crystal, symmetry, theory, mass per unit volume [g/cc], E_compound − E_competing phases [meV per atom], cohesive energy (E_coh) [eV/atom]
triclinic NaSrCaSi4O10F, "P-1, No. 2", r2SCAN meta-GGA, 3.11, 1, 6.10